crystal, space group, case, theory, remark, result
nickel zirconium germanide (Ni2ZrGe2), "I4/mmm, no. 139", -, DFT (PBEsol), -, theoretical band-gap energy 0.00 eV
ytterbium aluminum germanide (YbAl2Ge2), "P-3m1, no. 164", "neutral aluminum interstitial (Al_i), 30-atom simulation cell, with respect to the elemental phases", DFT (PBEsol), -, formation enthalpy 1.28 eV
Y-Ir-In compound Y2IrIn, "P4/mmm, no. 123", "(110) face, 7.3 Å thin film", BEEF-vdW, doubtful: it includes the strain energy of another functional's geometry, surface energy 1.08 J/m²
In3AlN3P, P3m1, -, optPBE-vdW, -, DOS within ~0.4 eV of E_F 0.093 states/eV per atom